Task: estimate the HSE06+SOC result for Cs2PuCl6 [P-3m1].
Answer: computed VBM–CBM gap 3.0 eV

Task: estimate the DFT (PBEsol) result for Na2MnSnCl6 [R3].
Answer: CBM effective mass 1.56 m_0